DFT results

Crystal & System & Theory & Remark & Result \\
\hline
Si(100)-(2×1), with one H on each dimer atom & etch step (*Si)2(*SiH)SiF + H2O(g) → (*Si)(*SiH)SiF(OH) + *SiH (H2O breaking the Si-Si back bond), 1.18 nm² cell & transition-state theory on RPBE//r2SCAN+rVV10 & r2SCAN+rVV10 missed its lab check on barriers & common logarithm of the reaction frequency per free site in s⁻¹ at 25 °C, gas supplied at 1 Torr -22.9; common logarithm of the reaction frequency per free site in s⁻¹ at 250 °C, gas supplied at 1 Torr -12.1; common logarithm of the reaction frequency per free site in s⁻¹ at 600 °C, gas supplied at 1 Torr -6.2 \\
α-cristobalite SiO2(101) with 4.9 Q3 silanols per nm² & etch step (*O)2(*S)SiF + H2O(g) → (*O)(*S)SiF(OH) + *OH (H2O breaking the Si-O back bond; S in place of one of the site's O neighbours), periodic surface cell, 1.63 nm² in area & transition-state theory on RPBE//r2SCAN+rVV10 & r2SCAN+rVV10 missed its lab check on barriers & common logarithm of the reaction frequency per free site in s⁻¹ at 25 °C, gas supplied at 1 Torr -25.3; common logarithm of the reaction frequency per free site in s⁻¹ at 250 °C, gas supplied at 1 Torr -13.7; common logarithm of the reaction frequency per free site in s⁻¹ at 600 °C, gas supplied at 1 Torr -7.4; log10 of the kinetic constant in s⁻¹ for the adsorbed molecule passing over the barrier at 25 °C -19.3; log10 of the kinetic constant in s⁻¹ for the adsorbed molecule passing over the barrier at 250 °C -6.0 \\